Calculated properties

Within r²SCAN, Na₃CuO₂ (Ibam, #72) is found to have a shear modulus of 32 GPa and a Young's modulus of elasticity of 81 GPa.
Hf₅Au₄ (I4/mmm, #139) was studied in r²SCAN, where its shear modulus equals 47 GPa and its Young's modulus of elasticity equals 127 GPa.